Calculated properties

According to DFT (LDA), CoMo3 (space group Immm, orthorhombic) has a density of states N(E) averaged over approximately EF ± 0.2 eV of 1.242 states/eV per atom, a ⟨vF⟩ of 2.977 10⁵ m/s, a spin polarization P close to the Fermi level of -20.78 % and a largest atomic spin magnetic moment of 0.891 Bohr magnetons.

According to N12, La2IrCuC (space group P4/mmm) has a density of states N(E) averaged over approximately EF ± 0.2 eV of 0.505 states/eV per atom.

According to HISS, Ti4RuPd (space group P4/mmm, tetragonal) (ε_biax = -2% in the (001) plane) (remark: doubtful: the average over energy may be far from the value at the Fermi level itself, and can even change the other way) has a density of states N(E) averaged over approximately EF ± 0.2 eV of 0.558 states/eV per atom.

At the DFT (r2SCAN) level, Ti4ZnInO2 (space group P-6m2, hexagonal) (ε_biax = -2.4% in the (10-10) plane) shows a density of states N(E) averaged over approximately EF ± 0.2 eV of 0.631 states/eV per atom, an E_strain of 13.15 meV per atom and a mean in-plane stress (negative in compression) of -6.701 GPa.

According to DFT (LDA), NaCl-type LaO (ε_biax = +1.5% in the (001) plane) has a density of states N(E) averaged over approximately EF ± 0.2 eV of 0.538 states/eV per atom, a ⟨vF⟩ of 6.622 10⁵ m/s, an unscreened plasma energy averaged over polarisation directions of 6.404 eV, an ωp (basal plane) of 6.366 eV, a Drude plasma frequency for light polarized along c of 6.478 eV and a direction-averaged ρλ of 8.835 10⁻¹⁶ Ω m².

According to rev-vdW-DF2+SOC, TaNi2Si2 (space group I4/mmm, tetragonal) (keeping the HfNi2Si2 lattice) has a density of states N(E) averaged over approximately EF ± 0.2 eV of 0.452 states/eV per atom.

According to MS1, CaNi2Si (space group R-3m, rhombohedral) has a density of states N(E) averaged over approximately EF ± 0.2 eV of 0.550 states/eV per atom and a ⟨vF⟩ of 5.515 10⁵ m/s.

At the hybrid DFT (HSE06) level, TiVRuC (space group P-3m1, trigonal) shows a density of states N(E) averaged over approximately EF ± 0.2 eV of 0.522 states/eV per atom.

According to DFT (r2SCAN), NbAuAl2 (space group P4/mmm, tetragonal) (ε_biax = +2% in the (100) plane) has a density of states N(E) averaged over approximately EF ± 0.2 eV of 0.313 states/eV per atom, a ⟨vF⟩ of 5.139 10⁵ m/s, an E_strain of 8.954 meV per atom and a mean in-plane stress (negative in compression) of 4.322 GPa.

At the WC level, Cu2GaZn3 (space group P-4m2, tetragonal) (keeping the Cu2GaAl3 lattice) shows a density of states N(E) averaged over approximately EF ± 0.2 eV of 0.330 states/eV per atom.

At the DFT (r2SCAN) level, Zr6CuGa (space group Pm-3, cubic) shows a density of states N(E) averaged over approximately EF ± 0.2 eV of 0.871 states/eV per atom.

According to r2SCAN+SOC, ZrAgInSn (space group Pmmm, orthorhombic) has a density of states N(E) averaged over approximately EF ± 0.2 eV of 0.345 states/eV per atom and a ⟨vF⟩ of 6.426 10⁵ m/s.

At the hybrid DFT (HSE06) level, MgLu3O (space group Pm-3m, cubic) (keeping the MgLa3O lattice) shows a density of states N(E) averaged over approximately EF ± 0.2 eV of 0.648 states/eV per atom.

According to MS-PBEl, HfTiAg (space group P4/nmm, tetragonal) has a density of states N(E) averaged over approximately EF ± 0.2 eV of 0.669 states/eV per atom.

At the DFT (PBEsol) level, HfNb2Mo (space group P4/mmm, tetragonal) (+3% shear deformation between [001] and [100]) shows a density of states N(E) averaged over approximately EF ± 0.2 eV of 1.195 states/eV per atom, a ⟨vF⟩ of 4.284 10⁵ m/s, an E_strain of 1.986 meV per atom and a shear component of the stress tensor of 1.173 GPa.

According to DFT (r2SCAN), RuB (space group P63/mmc, hexagonal) has a density of states N(E) averaged over approximately EF ± 0.2 eV of 0.238 states/eV per atom, a ⟨vF⟩ of 7.172 10⁵ m/s, a Voigt–Reuss–Hill shear modulus of 220.2 GPa, a VRH Young's modulus of 537.4 GPa, a total energy with respect to the P-6m2 structure of 68.64 meV per atom and a Poisson's ratio (Hill) of 0.221.